First-principles data

PBEsol predicts that Si: silicon with 3 Si and 1 H added, in charge state +1, structure bf7855 has an energy difference ΔE with respect to the starting configuration of 0.51 eV.